Calculated properties

Compound & Space group & System & Method & Remark & Total magnetization of the cell [μB] & Maximum spin magnetic moment on a single atom [μB] \\
\hline
Cd₃Hg₃S₂Se₄ & P3m1 & P at the Se position (site 2 of 4), 1 out of 12 & PBE0 & doubtful & 0.000 & 0.000 \\
LaNdH₆ (lanthanum neodymium hydride) & R3̄m & Y at the Nd position, 1 out of 4 & PBE & - & 9.35 & 2.956 \\
barium zirconate (BaZrO₃) & I4/mcm & N at the O position (6-fold site), dopant: N, 16.7% & PBEsol & - & 1 & 0.634 \\
CdBiS₂Br & C2/m & Sb at the S position (4-fold site), 1 out of 12 & PBE & doubtful: the moment doesn't fit the electron count, so bands are partly filled on this k-mesh & 0.778 & 0.190 \\
soda niter (sodium nitrate) & - & Ge at the N position, dopant: Ge, 25% & PBEsol & - & 1 & 0.274 \\
rutile germanium dioxide & - & neutral interstitial F, supercell of 24 atoms & PBE+D3(BJ) & - & 1 & 0.695 \\
ordered Sc₀.₅In₀.₅N & R3̄m & Ti at the In position, biaxially strained by +1.6% in the (0001) plane ({111} in cubic notation), 7.69% replaced by titanium & r2SCAN & - & 1 & 0.568 \\
InAlO₃ (indium aluminum oxide) & R32 & Pb at the In position, 1 out of 8 & optB88-vdW & - & 0.926 & 0.213 \\
3R-copper aluminum oxide & - & neutral antisite Cu on the Al sublattice, (0001)-oriented, in-plane biaxial strain of +0.8%, supercell size 28 atoms & r2SCAN & - & 2 & 0.818 \\
ordered GeS₀.₅Se₀.₅ & - & Sb at the S position (site 1 of 2) in a sheet, dopant: Sb, 25% & PBEsol & doubtful & 0.334 & 0.031 \\
ZrSiC₂ & R3m & In at the Si position, 1 out of 7 & PBEsol & doubtful & 0.153 & 0.007 \\
CoNiB2 & Amm2 & neutral Co vacancy, 24-atom cell & PBE & doubtful & 0.366 & 0.200 \\